a learned potential, quasi-harmonic to first order, on a structure that the potential relaxed and DFT didn't run on rock-salt YSe [Fm-3m] finished: mean linear thermal expansion at 300 K by a learned potential = 12.3 10⁻⁶/K, mean linear thermal expansion from 300 to 1000 K by a learned potential = 12.7 10⁻⁶/K, mean Grüneisen parameter at 300 K by a learned potential = 1.93, thermal pressure coefficient at 300 K by a learned potential = 3.29 MPa/K, thermal expansion along a at 300 K by a learned potential = 12.3 10⁻⁶/K, thermal expansion along b at 300 K by a learned potential = 12.3 10⁻⁶/K
a learned potential, quasi-harmonic to first order, on a structure that the potential relaxed and DFT didn't run on monoclinic Sc3SbSe2 [C2/c] finished: mean linear thermal expansion at 300 K by a learned potential = 12.6 10⁻⁶/K, mean linear thermal expansion from 300 to 1000 K by a learned potential = 13.1 10⁻⁶/K, mean Grüneisen parameter at 300 K by a learned potential = 1.72, thermal pressure coefficient at 300 K by a learned potential = 3.11 MPa/K
a learned potential, quasi-harmonic to first order, on a structure that the potential relaxed and DFT didn't run on Sc5SiS4 [I4/m] finished: mean linear thermal expansion at 300 K by a learned potential = 11.4 10⁻⁶/K, mean linear thermal expansion from 300 to 1000 K by a learned potential = 12.4 10⁻⁶/K, mean Grüneisen parameter at 300 K by a learned potential = 1.64, thermal pressure coefficient at 300 K by a learned potential = 3.37 MPa/K, thermal expansion along a at 300 K by a learned potential = 11.4 10⁻⁶/K, thermal expansion along b at 300 K by a learned potential = 11.4 10⁻⁶/K